First-principles data

At the DFT-LDA level, the calcium gallium oxide Ca3GaO in Pm-3m, no. 221 shows a ΔE_f of -1.57 eV/atom.

At the r²SCAN level, SrTeO4 in R-3m, no. 166 shows a ΔE_f of -1.63 eV/atom.

At the GGA-PBEsol level, Al3P2As in Imm2, no. 44 shows a ΔE_f of -0.53 eV/atom.

According to HSE, Au3GaBi2 intermetallic in I4/mmm, no. 139 has a ΔE_f of 0.04 eV/atom.

At the GGA-PBEsol level, the cesium lithium fluoride CsLi2F3 in Immm, no. 71 shows a ΔE_f of -2.81 eV/atom.

At the HSE level, Ti4IrPd intermetallic in P4/mmm, no. 123 shows a ΔE_f of -0.68 eV/atom.

According to DFT-LDA, VRuAgAu intermetallic in Pmmm, no. 47 (remark: doubtful: it includes the strain energy of another functional's geometry) has a ΔE_f of 0.24 eV/atom.

At the HSE level, CuAl3 intermetallic in P4/nmm, no. 129 (remark: doubtful: it includes the strain energy of another functional's geometry) shows a ΔE_f of -0.07 eV/atom.